First-principles data

crystal & space group & theory & magnetic ions' share of the states at the poorer edge of the gap by DMFT, taken as 0 if there is no gap or a wide band sets it [%] & mean lasting moment of the Co atoms by DMFT [μB] \\
\hline
CoNi6Al & P4/mmm & PBEsol+DMFT at 600 K with a fixed double counting & 0.00 & 1.31 \\